Computed values

Compound  Symmetry  Case  Functional  Remark  κ_L (300 K, boundary MFP 20 nm) [W m⁻¹ K⁻¹]  κ_L (300 K, boundary MFP 100 nm) [W m⁻¹ K⁻¹]  κ_L (300 K, boundary MFP 1000 nm) [W m⁻¹ K⁻¹]
4H-silicon carbide  P63mc  Sc_C, Sc_C(h) in 4H, charge state +3, 2 unpaired e⁻, off-center, interstitial–vacancy-pair-like, phonon scattering by free carriers omitted, N = 1×10^20 cm^-3, orientationally averaged  r2SCAN + T-matrix and Boltzmann transport  this method missed its lab check on dopants that give free carriers; the defect's scattering is probably a little low; leaves out scattering by the defect's spin or reorientation  20.4  36.9  60.2
B1 magnesia  -  Cu_i, q = +2, S = 1/2, n_def = 1 × 10²⁰ cm⁻³, no scattering by free electrons or holes  HSE06 (partly with r2SCAN force constants) + T-matrix and Boltzmann transport  the same calculation in r2SCAN missed its lab check on dopants that give free carriers; the defect's scattering is probably a little low; leaves out scattering by the defect's spin or reorientation; may not be converged in the phonon mesh; rough, as an atom is too loosely held to be harmonic  13.9  19.7  23.8